Simulation summary

Formula	Space group	Functional	Mean distance from the Ag site to its 2 nearest neighbours [Å]
Ag₂MgSiO₄	C2/m, monoclinic	r2SCAN	2.107